compound & space group & system & method & result & lab value \\
\hline
α-NaFeO2-type LiInSe2 & R-3m & - & r²SCAN & calculated minimum direct band gap 1.516 eV & LiInSe2 (Pna21): band gap 2.83 eV (298 K) \\
ReMoW$_2$S$_8$ & P$\bar{6}$m2 & - & PBE+D3(BJ) & E$_{form}$ -0.81 eV atom⁻¹ & - \\
TaMoCo4Ni2 & Amm2 & -0.8% biaxial strain in the (010) plane & EAM (force field) & E(ε) − E(0) 0.843 meV atom⁻¹; mean in-plane stress σ$_∥$ (positive = tensile) -1.352 GPa & - \\
Hg2STe & R-3m & - & PBE & calculated energy gap 0.00 eV & - \\
Ag3SiP7 & P21/m & - & r²SCAN & mean atomic volume 18.7 A^3/atom & - \\
Sr3ScCoO6 & R-3c & - & PBE+U & mean atomic volume 13.4 A^3/atom & - \\
In3Ga2AsSb4 & R3m & -0.8% biaxial strain in the (0001) plane & vdW-DF-cx & mean atomic volume 31.7 A^3/atom & - \\
Al$_2$Ga$_2$AsP$_3$ & Fmm2 & +1% [010] uniaxial strain & PBE+D4 & mean atomic volume 20.9 A^3/atom & - \\
GaAlN$_2$ & P3m1 & -1% [1$\bar{1}$00] uniaxial strain & SevenNet-0 (machine-learned potential) & mean atomic volume 11.1 A^3/atom & - \\
ZrMnO$_3$ & R$\bar{3}$ & - & PBEsol & E$_{form}$ -2.59 eV atom⁻¹ & - \\
ZrSiN$_2$O & Cm & - & PBE & effective mass of electrons 1.28 m0 & - \\
InAgPt$_6$ & P4/mmm & +1% (110) biaxial strain & r²SCAN & out-of-plane strain ε$_⊥$ for the (110) orientation -1.088 % & - \\
ThB6 & Pm-3m & +1.6% biaxial strain in the (001) plane, other dimensions held & r²SCAN+SOC & density of states within about 0.2 eV of the Fermi energy 0.217 states/eV per atom; E(ε) − E(0) 8.637 meV atom⁻¹; mean in-plane stress σ$_∥$ (positive = tensile) 8.421 GPa & - \\
Cd3P2 & Pn-3m & - & PBEsol & E$_{form}$ 0.15 eV atom⁻¹ & Cd3P2 (P42/nmc): formation enthalpy -100.9 kJ/mol (298 K) \\
SnSi$_7$ & I$\bar{4}$2m & - & WC & calculated minimum direct band gap 0.547 eV & - \\
NiCoFe & Imm2 & -0.5% [010] uniaxial strain & PBEsol & density of states within about 0.2 eV of the Fermi energy 1.129 states/eV per atom; mean Fermi speed 2.459 10⁵ m/s; spin polarisation near the Fermi level -67.32 %; maximum local spin moment 2.514 μ_B; E(ε) − E(0) 0.126 meV atom⁻¹; uniaxial tensile stress (negative in compression) -0.781 GPa & - \\